Formula	Space group	Case	Method	Remark	Result
Ba2Ca2BiSbO	I4mm	-	r2SCAN+rVV10	-	Ba RMS displacement per axis at 298 K 0.103 Å; Ca RMS displacement per axis at 298 K 0.100 Å; Bi RMS displacement per axis at 298 K 0.094 Å; Sb RMS displacement per axis at 298 K 0.094 Å; O RMS displacement per axis at 298 K 0.107 Å
FeB-type hafnium monosilicide	-	Si 2p level, reference: silicon, in space group 227	r2SCAN	-	core-level binding energy referenced to the Fermi level 98.96 eV; core-level shift (CLS) 0.17 eV; initial-state contribution to the core-level shift 0.35 eV; screening contribution to the core-level shift -0.19 eV
HfOSe	P2$_{1}$3	-	r2SCAN	-	C$_{11}$ 215 GPa; C$_{12}$ 104 GPa; C$_{44}$ 65.3 GPa
Sc2OSe2	C2/m	-	r2SCAN	without LO-TO splitting	highest-frequency Γ mode without LO–TO splitting 647 1/cm